Simulation summary

| Crystal | Symmetry | Method | Remark | Highest-frequency Γ mode without LO–TO splitting [1/cm] |
|---|---|---|---|---|
| SnPtS3Se | Cm, #8 | r2SCAN+D3(BJ) | without LO-TO splitting | 334 |